1. gaseous Zr(SH)⁻, singlet, rearranged, anion of: (sulfanyl)zirconium: ωB97X-D3(BJ) Zr–S separation 2.234 Å
2. gaseous Zr(SH)2, name: bis(sulfanyl)zirconium: ωB97X-D3(BJ) (remark: a ground state's spin is unsure) Zr–S interatomic distance (central atom to ligand) 2.417 Å, angle subtended at Zr by two S atoms 133 degrees
3. gaseous Zr(SH)4: PBE0-D3(BJ) Zr-S bond distance, center to ligand 2.423 Å, IAO atomic charge at the Zr center 1.08 e, central-atom Zr charge from Bader charge analysis 2.14 e